LiUN₂ (I4₁/amd, #141) by HSE06 -> maximum spin magnetic moment on a single atom 0.884 Bohr magnetons
Nb₅SnGe₂ (Fmmm, #69), tungsten dopant on a niobium site (site 2 of 3), substitution level 1/20 by SOGGA -> DOS near EF (about ±0.4 eV) 0.498 states/eV per atom
BaSrMgIn (F-43m), (110) surface, 11.7 Å film by PBEsol -> DOS near EF (about ±0.2 eV) 0.756 states/eV per atom
hexagonal diamond elemental silicon, silver on a lattice site, substitution level 1/48 by HSEsol -> maximum spin magnetic moment on a single atom 0.072 Bohr magnetons
Mg₂Cd₄S₃Se₃ (P2/m, #10), tellurium dopant on a selenium site (next to 2 Cd and 4 Mg), substitution level 1/6 by PET-OMat-S (machine-learned potential) -> ΔE_sub 1.0 eV
CuHg₂BSe₄ (I-4, #82), zinc dopant on a copper site, substitution level 1/5 by PET-OMat-S+D3(BJ) (machine-learned potential) -> ΔE_sub -0.5 eV
ZnB₂C₈N₈ (zinc tetracyanidoborate) (P-3m1, #164), two-dimensional crystal, thickness of 2 layers by HSE06+D3 -> IP 10.8 eV
CdZn₄S₃Se₂(1 0 0) surface (I-4m2, #119), 5.9 Å thin film by HSE06 -> CBM depth below vacuum 3.4 eV
Zr₆Ti₃VAg₂ (I4mm, #107) by LDA (remark: doubtful: it includes the strain energy of another functional's geometry) -> formation energy referenced to the P4/mmm phases of Zr₃Ti₂Ag and Zr₃V₂Ag 15.40 meV atom⁻¹
Y2Si2O7 (P21/m), Nb substituting for Si (site 2 of 2), 1 in 8 by AM05 (remark: doubtful: it includes the strain energy of another functional's geometry) -> ΔE_sub 3.4 eV
Sr₂AsCl(11-20) surface (R-3m, #166), 6.7 Å thin film by HISS -> IP 3.7 eV
Mg₃Pd, slab model of the (11-20) surface, thickness ~12 Å, Au replacing the outermost Mg atoms by HISS -> computed bandgap 0.0 eV
Hf4Mn3Ir (Pmmm) by SevenNet-0 (machine-learned potential) -> bulk modulus B0 173 GPa
Ga5N2P3 (Cm), neutral Ga vacancy (site 5 of 5), 30-atom cell by r2SCAN -> average outward breathing displacement of the defect's nearest neighbours -0.314 Å, maximum host-atom displacement 0.343 Å
Sc₄Rh₂PtGa (R-3m, #166), zinc dopant on a gallium site, substitution level 1/4 by HSE06 -> ΔE_sub 0.4 eV
Y₆PdBi₂ (P-62m, #189) by PET-MAD-S 1.6 (machine-learned potential) -> C44 39.54 GPa, Hill-averaged Poisson ratio 0.272, polycrystalline longitudinal sound velocity 3.822 km/s, vt (polycrystal) 2.139 km/s, Debye temperature from elastic wave velocities 232.4 K
Ti₃V₂CN₄ (I4mm, #107), neutral nitrogen-site vacancy (site 2 of 4), 50-atom supercell, elemental reference states by PET-MAD-S 1.6 (machine-learned potential) -> formation energy 2.5 eV
Hf₄VN₄ (I4/m, #87) by PBEsol -> C33 549.6 GPa, C44 125.5 GPa, Hill-averaged Poisson ratio 0.248, polycrystalline longitudinal sound velocity 5.868 km/s, vt (polycrystal) 3.397 km/s, Debye temperature from elastic wave velocities 491.3 K
ZnIn₂S₄ (zinc thioindate) (P-42m, #111) by PET-OMat-S (machine-learned potential) -> C44 31.06 GPa, maximum zone-centre vibrational frequency of the computational cell 313.2 1/cm, Hill-averaged Poisson ratio 0.272, polycrystalline longitudinal sound velocity 4.154 km/s, vt (polycrystal) 2.326 km/s, Debye temperature from elastic wave velocities 264.5 K
ZnPS₃ (P-1, #2) by HSE06+D3 -> computed smallest valence-to-conduction band gap at the same k-point 4.063 eV
GdBi (gadolinium monobismuthide) (Fm-3m, #225), (0 0 1) surface plane, 12.6 Å thin film by PBEsol -> average distance from each atom to its closest neighbor 3.114 Å, extent of the slab's atomic coordinates along the surface normal 9.714 Å, minimum interatomic distance 3.078 Å
SrAg2GaGe (I4mm), (100) surface, 6.7 Å film by r2SCAN (remark: doubtful: it includes the strain energy of another functional's geometry) -> surface formation energy 0.9 J m-2
Hg4Zn4SeSTe6 (P1) by HSE06 -> computed bandgap 0.7 eV
CrTiSiN (R3m) by PBEsol -> net spin moment 0.2 μB/atom